Simulation summary

PBEsol gives ordered Mg2.5Zn0.5Cu2 (P4/mmm, no. 123) (remark: without LO-TO splitting) a top optical phonon of 282 cm-1.
r2SCAN predicts that the (010) MgSe2 surface (C2/m, no. 12) (8.9 Å film) (remark: doubtful) has a surface energy of 0.5 J/m2.